dissociation of adsorbed CH3CCH into adsorbed CH3CC and H on Ru(0001)
functional: rev-vdW-DF2
remark: this method missed its lab check
E_a from the adsorbed reactant: 0.64 eV
transition-state energy referenced to the vapour-phase reactant: -2.47 eV

reaction MoCp2* → Mo(cyclo[CCHCHCHCH])(Cp)* + H* on Mo(111)
functional: rev-vdW-DF2
remark: this method missed its lab check
E_a from the adsorbed reactant: 0.70 eV